With rev-vdW-DF2, we obtain for Ir(111) with adsorbed CH3N a minimum bond length from adsorbed-species nitrogen to surface iridium of 2.02 Å, a C–H bond distance in the adsorbate of 1.10 Å and a C–N bond distance in the adsorbate of 1.46 Å.